According to r²SCAN+rVV10, the reaction HBr(g) → Br(surface) + 1/2 H2(g) on clean Pd(111) surface after uptake of 1.3 Br atoms/nm² (0.79 nm² cell) (remark: this method missed its lab check; its electronic state is in doubt; r2SCAN+rVV10's magnetism here may be an artefact) has a mean reaction energy between zero coverage and this coverage of -1.62 eV.
At the r²SCAN+rVV10 level, the reaction N(surface) + 3 HBr(g) → 3 Br(surface) + NH3(g) on initially bare GaN(10$\bar{1}$0), after replacing 1.0 N per nm² by 3 Br each (0.99 nm² cell) (remark: not checked against measurements) shows a mean reaction energy between zero coverage and this coverage of -4.77 eV.